Calculated properties

Formula & Case & Theory & Remark & Removal energy at the easiest site found, with any ligands taken from the surface [eV] \\
\hline
Al(110) surface carrying 4.4 adsorbed oxygen atoms per nm², with no termination before adsorption & removal of one surface atom as Al(g), 0.90 nm² cell & r2SCAN+rVV10 & not checked against measurements; a rebuilt layer, which a real surface needn't reach; an upper bound & 4.01 \\
rearranged form of bare monoclinic HfO2(001), after adsorbing 8.5 HCl per nm² & removal of one surface atom as H2O(g), 1.05 nm² cell & rev-vdW-DF2//r2SCAN+rVV10 & not checked against measurements; a rebuilt layer, which a real surface needn't reach; an upper bound & 2.15 \\
formerly bare TiN(100) after exchanging 5.6 N per nm² for Cl at 3 Cl per N & removal of one surface atom as TiCl4(g), 0.71 nm² cell & RPBE//r2SCAN+rVV10 & not checked against measurements; a rebuilt layer, which a real surface needn't reach; an upper bound & 0.51 \\
AlN(10-10), with one F on each top Al and one H on each top N, after adsorbing 1.1 HF per nm² & removal of one surface atom as AlF3(g), 0.93 nm² cell & r2SCAN+rVV10 & not checked against measurements; an upper bound & 4.26 \\
bixbyite In$_2$O$_3$(111) with 3.4 bridging OH nm⁻², after Br substitution of 3.4 OH nm⁻² & removal of one surface atom as InBr3(g), 1.78 nm² cell & RPBE//r2SCAN+rVV10 & not checked against measurements; an upper bound & 2.52 \\
Cu(100) surface carrying 3.9 adsorbed oxygen atoms per nm², with no termination before adsorption & removal of one surface atom as CuO(g), 1.01 nm² cell & rev-vdW-DF2//r2SCAN+rVV10 & not checked against measurements; an upper bound & 5.78 \\
initially bare amorphous Al$_2$O$_3$ surface at an adsorbed HF coverage of 9.9 nm⁻² & removal of one surface atom as H2O(g), 1.11 nm² cell & HSE06//r2SCAN+rVV10 & not checked against measurements; a rebuilt layer, which a real surface needn't reach; an upper bound; one patch of a glass that a learned potential made; the slab may be too thin & 0.62 \\
initially bare Si(100), with buckled dimers (p(2×2)), after adsorbing 5.1 HCl per nm² & removal of one surface atom as SiCl2(g), 1.18 nm² cell & rev-vdW-DF2//r2SCAN+rVV10 & not checked against measurements; a rebuilt layer, which a real surface needn't reach; an upper bound & 3.05 \\
fluorinated wurtzite ZnO(0001), with 5.6 bridging F per nm², after adsorbing 1.8 HF per nm² & removal of one surface atom as ZnF2(g), 1.08 nm² cell & RPBE//r2SCAN+rVV10 & not checked against measurements; a rebuilt layer, which a real surface needn't reach; an upper bound; the polar slab has an unscreened field & 2.37 \\
geminally hydroxylated α-quartz SiO$_2$(0001) (9.7 silanols per nm²) after 6.3 OH per nm² have been replaced with Cl & removal of one surface atom as SiCl4(g), 1.44 nm² cell & r2SCAN+rVV10 & not checked against measurements; an upper bound & 4.16 \\
Pt(111) surface carrying 22.5 adsorbed oxygen atoms per nm², with no termination before adsorption & removal of one surface atom as PtO2(g), 0.80 nm² cell & r2SCAN+rVV10 & not checked against measurements; a rebuilt layer, which a real surface needn't reach; an upper bound & 5.79 \\
hydroxylated rutile SnO2(110), with 4.7 terminal OH and 4.7 bridging OH per nm², after adsorbing 0.8 HF per nm² & removal of one surface atom as H2O(g), 1.29 nm² cell & HSE06//r2SCAN+rVV10 & not checked against measurements; an upper bound; sensitive to the slab's thickness & 0.54 \\